Computed values

Q: What does scalar-relativistic CCSD(T) give for an isolated pair of neutral Na and Ba atoms (lowest electronic state found, spin-unrestricted) (remark: unlike r2SCAN's)?
A: The N↑ − N↓ at 0.9 Å separation is 1.

Task: estimate the RPBE result for bcc-W(001)/O/bcc-W(001) with an interfacial O areal density of 8.3 nm⁻² (listed from the bottom up, close-packed rows parallel) (remark: the same calculation in r2SCAN missed its lab check; an idealized interface; the parted faces rebuild; a lower structure may exist).
Answer: work of separation W_sep at the weakest plane 3.25 J m⁻²

Task: estimate the PBEsol ΔSCF on r2SCAN+rVV10 geometries result for a Cl atom (bonded to Si; one of 3 alike) of gaseous trichloro(methyl)silane (SiMeCl3) (isolated molecule).
Answer: Cl 2p3/2 photoelectron peak position on a vacuum-referenced binding-energy scale calibrated with one experimental line 206.26 eV and chemical shift ΔEb of the chlorine 2p3/2 binding energy relative to chlorine bonded to hydrogen in HCl vapour -1.13 eV

Task: estimate the r2SCAN+rVV10 result for one Ni adatom on unsupported graphene with a double vacancy whose 4 dangling bonds are each capped by one H (where it lands, in a periodic sheet of 74 atoms).
Answer: WF, atom side 3.94 eV

Q: What does ωB97X-D3(BJ) give for gaseous CuCl(CO)⁺ (doublet, cation of: carbonylchlorocopper)?
A: The q_Hirshfeld(Cu) is 0.63 e, the q_Hirshfeld(Cl) is 0.14 e, the net Hirshfeld charge on coordinated CO is 0.23 e, the Hirshfeld spin on Cu is 0.27, the Hirshfeld spin on Cl is 0.72 and the Hirshfeld spin population of the CO ligand is 0.01.

Task: estimate the ωB97M-V//ωB97X-D3(BJ) result for the gas-phase electron–SbOF2 collision process yielding the SbOF⁺ fragment ion, a neutral F atom and 2 free electrons (remark: not checked against measurements).
Answer: thermodynamic threshold energy at 0 K 13.34 eV

Q: What does scalar-relativistic Hartree-Fock give for the arsenic–osmium neutral-atom pair in isolation (lowest electronic state found, relative to the separate atoms) (remark: not checked against measurements; lacks spin-orbit coupling, which matters here)?
A: The two-body interaction energy at 1 Å separation is 197.7 eV, the two-body interaction energy at 1.1 Å separation is 126.5 eV, the two-body interaction energy at 1.2 Å separation is 80.83 eV, the two-body interaction energy at 1.3 Å separation is 51.88 eV, the two-body interaction energy at 1.4 Å separation is 33.00 eV and the two-body interaction energy at 1.5 Å separation is 20.47 eV.

Q: What does rev-vdW-DF2//r2SCAN+rVV10 give for the reaction OH(surface) + 1/2 Cl2(g) → Cl(surface) + 1/2 O2(g) + 1/2 H2(g) on rearranged form of hydroxylated hexagonal La2O3(0001), with OH, after replacing 7.5 OH per nm² by Cl (1.20 nm² cell) (remark: not checked against measurements; a rebuilt layer, which a real surface needn't reach)?
A: The mean energy change of the reaction on going from zero to this coverage is 0.86 eV.

Q: What does r2SCAN with HSE06 band edges give for a Nb-on-Hf substitution (Nb_Hf) in monoclinic HfO2 (in the growth that favours it most, with chemical potentials relative to the elements of -0.73 eV for Nb and -3.76 eV for Hf) (remark: not checked against measurements)?
A: The formation energy at the VBM for charge state +1 is -3.41 eV, the formation energy at the VBM for charge state 0 is 0.38 eV, the formation energy at the VBM for charge state -1 is 4.77 eV, the formation energy at the VBM for charge state -2 is 10.42 eV and the E_form (EF at midgap) is -0.56 eV.

Task: estimate the r2SCAN with semicore states result for an O atom (bonded to 2 Ga and 1 Zn at 1.84 to 2.14 Å) in underdense amorphous InGaZnO4 of density 5.24 g/cm³ (defect-free, quenched sample 2) (remark: such values missed their lab check; a learned potential made the glass).
Answer: C_Q(¹⁷O) -5.58 MHz

Q: What does HSE06 on r2SCAN geometries give for an O atom (bonded to 2 In and 2 Zn; 3.17 Å from the defect) at an O vacancy (charge 0; the missing O was bonded to 4 In; nearest metals In at 1.9 Å, In at 2.0 Å, In at 2.6 Å, In at 2.6 Å and In at 3.6 Å) in a-In–Ga–Zn–O with cation ratio In:Ga:Zn = 3:1:1 (remark: such values missed their lab check; a learned potential made the glass)?
A: The C_Q(¹⁷O) is -2.87 MHz.

Task: estimate the HISS result for a S-on-O substitution (S_O) in α-Al2O3 (R-3c) (net spin 0 μB at charge +4 and 1 μB at charge +3) (remark: it has rearranged away from the named sites; one charge is never the lowest (negative U); an unsure charge correction; the carrier changes its orbital on the way; such barriers missed their lab check, and real ones can be far lower).
Answer: Eb (Marcus), electron capture, q = +4 0.50 eV, ΔEb for hole capture, q = +3 (classical, from potential energy curves along the configuration coordinate) 0.17 eV and Marcus hole-capture barrier, q = +3 0.25 eV